{"compound": "Ba2MoWO8", "space_group": "P2/c", "system": "2 + 2 superlattice", "method": "GGA-PBEsol", "mean electron effective mass [m_e]": 2.21}
{"compound": "Lu2H2ClI3", "space_group": "P3m1", "method": "r2SCAN+D3(BJ)", "formation energy [eV/atom]": -1.6}
{"compound": "Er2B3C2", "space_group": "Cmmm", "method": "r²SCAN", "formation energy [eV/atom]": -0.7}
{"compound": "CoPd3", "space_group": "P63/mmc", "method": "optPBE-vdW", "net magnetic moment [μB/atom]": 0.8, "measured": "CoPd3 (phase not stated): saturation moment per atom = 0.84 μB"}
{"compound": "Na2SrCaSb2", "space_group": "P-4m2", "system": "superlattice period 4 + 4", "method": "GGA-PBEsol", "formation energy [eV/atom]": -0.8}
{"compound": "La2TaNbO8", "space_group": "Cm", "system": "superlattice period 1 + 1", "method": "GGA-PBEsol", "volume [Å³/atom]": 13}
{"compound": "SnGeO4", "space_group": "Cmmm", "method": "r²SCAN", "onset of strong absorption (10 per μm) [eV]": 4.282, "reflectance at 589 nm [%]": 12.00, "refractive index at 589 nm": 2.060, "extinction coefficient at 589 nm": 0.001, "refractive index at 193 nm": 2.269, "extinction coefficient at 193 nm": 0.409}
{"compound": "Li2Se2AsPS2", "space_group": "Pm", "system": "superlattice period 3 + 3", "method": "HSE", "calculated band gap [eV]": 0.0}
{"compound": "Ni2B", "space_group": "P63/mmc", "method": "v2-sregTM", "density of states within about 0.4 eV of the Fermi level [states/eV per atom]": 0.592}
{"compound": "SrCuP", "space_group": "P-6m2", "method": "rMS-RPBEl", "volume [Å³/atom]": 21}
{"compound": "GePoS", "space_group": "P21/m", "method": "r2SCAN+rVV10", "remark": "doubtful: it includes the strain energy of another functional's geometry", "formation energy [eV/atom]": 0.0}
{"compound": "MoSi", "space_group": "Pnma", "method": "rMS-RPBEl", "remark": "doubtful: the average over energy may be far from the value at the Fermi level itself, and can even change the other way", "density of states within about 0.4 eV of the Fermi level [states/eV per atom]": 0.433}
{"compound": "BaSrZr2As4", "space_group": "P-6m2", "system": "1 + 1 superlattice", "method": "GGA-PBEsol", "density of states within about 0.4 eV of the Fermi level [states/eV per atom]": 0.224}
{"compound": "Ni2SnTe2", "system": "isolated sheet, 180°-twisted bilayer, Te-on-Te stacking", "method": "rev-vdW-DF2", "work function [eV]": 5.1}
{"compound": "Ti2Co3Ir3", "space_group": "R-3m", "system": "superlattice period 1 + 1", "method": "SOGGA", "volume [Å³/atom]": 13}
{"compound": "CaNiPdGeSi", "space_group": "Pma2", "system": "2 + 2 superlattice", "method": "r²SCAN", "formation energy [eV/atom]": -0.7}
{"compound": "Sr6SnSiO2", "space_group": "P4/mmm", "system": "1 + 1 superlattice", "method": "GGA-PBEsol", "volume [Å³/atom]": 26}
{"compound": "ZrMnGeC", "space_group": "P-6m2", "method": "PET-OMat-S (machine-learned potential)", "volume [Å³/atom]": 14}
{"compound": "PbZnSeTe", "system": "isolated sheet", "method": "HSE06+D3", "remark": "doubtful", "ionization energy [eV]": 6.2}
{"compound": "BaGa3Si", "space_group": "I4mm", "method": "PET-MAD-S 1.6 (machine-learned potential)", "elastic constant C44 [GPa]": 42.83, "Poisson's ratio (Hill average)": 0.281}
{"compound": "NaAlTe2", "space_group": "P-3m1", "method": "vdW-DF2", "mean electron effective mass [m_e]": 0.34}
{"compound": "ZrTiIr", "space_group": "Imma", "method": "PBEsol+DMFT", "largest lasting moment of a d shell in the paramagnet [μB]": 0.132, "largest instantaneous moment of a d shell [μB]": 1.601, "mass enhancement of the quasiparticles": 1.082}
{"compound": "InN (indium(III) nitride)", "space_group": "P42/mnm", "method": "evGW@r2SCAN", "onset of strong absorption (10 per μm) [eV]": 1.994, "reflectance at 589 nm [%]": 19.73, "refractive index at 589 nm": 2.480, "extinction coefficient at 589 nm": 0.497, "refractive index at 193 nm": 1.933, "extinction coefficient at 193 nm": 1.032, "measured": "InN (wurtzite, P63mc): refractive index = 2.56 (at 589 nm)"}
{"compound": "MoWV8", "space_group": "P4/m", "system": "superlattice period 1 + 1", "method": "MS2", "remark": "doubtful: it includes the strain energy of another functional's geometry", "formation energy [eV/atom]": -0.1}
{"compound": "WMoRh2", "space_group": "P4/mmm", "method": "r²SCAN", "lattice constant a [Å]": 2.738, "lattice constant c [Å]": 7.810, "density [g/cm³]": 13.78, "mean distance to the nearest neighbour [Å]": 2.738, "mean distance from Rh to its 12 nearest neighbours [Å]": 2.745}
{"compound": "Ti2Pd2SiGe", "space_group": "P21/m", "system": "superlattice period 2 + 2", "method": "GGA-PBEsol", "bulk modulus [GPa]": 176}
{"compound": "Fe2Co2PtNi", "space_group": "P6mm", "system": "superlattice period 1 + 1", "method": "PET-OMat-S (machine-learned potential)", "shear modulus (Hill average) [GPa]": 69.10, "Young's modulus (Hill average) [GPa]": 177.5, "highest zone-centre vibration of the computed cell [cm⁻¹]": 275.8, "Poisson's ratio (Hill average)": 0.285, "longitudinal speed of sound in a polycrystal [km/s]": 4.557, "transverse speed of sound in a polycrystal [km/s]": 2.500}
{"compound": "Cu2AlInBr8", "space_group": "C2", "system": "superlattice period 1 + 1", "method": "GGA-PBEsol", "volume [Å³/atom]": 30}
{"compound": "Nb5V5Pd2", "space_group": "Pmma", "system": "superlattice period 2 + 2", "method": "r²SCAN", "remark": "doubtful: two programs disagree under PBEsol", "extinction coefficient at 589 nm": 4.118}
{"compound": "Cu4Ge2TeSSe4", "space_group": "Cm", "system": "superlattice period 2 + 2", "method": "GGA-PBEsol", "calculated band gap [eV]": 0.0}
{"compound": "Zr2Ta2FeCo", "space_group": "P4212", "system": "superlattice period 1 + 1", "method": "MACE-MPA-0 (machine-learned potential)", "bulk modulus [GPa]": 170}
{"compound": "Ti2Co2SiGe", "space_group": "P21/m", "system": "superlattice period 2 + 2", "method": "PET-OMat-S (machine-learned potential)", "volume [Å³/atom]": 13}